compound; space group; case; theory; remark; result; expt.
TaMo6; #166; +2% isotropic strain within the (0001) plane; DFT-PBEsol; without LO-TO splitting; highest-frequency Γ mode without LO–TO splitting 237 1/cm; -
lithium azide; #166; -; PET-OMAD-S (machine-learned potential); -; V/N 10.8 Å³ per atom; -
Ba2CaB2O6; #166; -; hybrid DFT (HSE06); -; calculated band-gap energy 6.02 eV; -
Ru4Al3Si; #47; -; DFT (r2SCAN); -; "λ 0.338; electron mean free path at 300 K 10.07 nm"; -
In2Al2P3As; R3m; +1% uniaxial strain along [0001]; GFN1-xTB (tight binding); -; "strain energy Es 0.613 meV atom⁻¹; uniaxial stress (tension positive) 0.822 GPa"; -
B3 magnesium telluride; -; -; AFQMC; -; atomisation energy per atom 3.049 eV atom⁻¹; MgTe (phase not stated): cohesive energy 571 kJ/mol (heats of formation)
RaAgSF; #129; -; PET-MAD-S 1.6 (machine-learned potential); -; bulk modulus 49 GPa; -
C11b Cr2Al; #139; +1.6% isotropic strain within the (110) plane; HISS; -; "electronic DOS in a window of about ±0.2 eV centered on the Fermi energy 0.383 states/eV per atom; avg. Fermi velocity vF 5.530 10⁵ m/s; strain energy Es 8.431 meV atom⁻¹; mean in-plane stress (negative in compression) 6.702 GPa"; -
Ga2Al2BAs5; #160; -; DFT (r2SCAN); -; V/N 21.1 Å³ per atom; -
Ga5PAsSb3; R3m; -; PET-OMAD-S (machine-learned potential); -; V/N 25.5 Å³ per atom; -
W2CSi; #31; -; r2SCAN+SOC; -; V/N 12.9 Å³ per atom; -
Sc3C2; #164; -; DFT (LDA); -; electronic DOS in a window of about ±0.2 eV centered on the Fermi energy 0.542 states/eV per atom; -
Cs2SrPb2Se4; #12; -; optPBE-vdW; -; mh* (harmonic average over directions) 1.190 m_e; -
Rb2PdF6; Fm-3m; -; DFT-PBEsol; -; calculated band-gap energy 2.24 eV; -
BeZn3Se4; #215; -; DFT (LDA); -; calculated band-gap energy 1.70 eV; -
Ti3Ni2Ga; #123; -; HISS; -; calculated band-gap energy 0.00 eV; -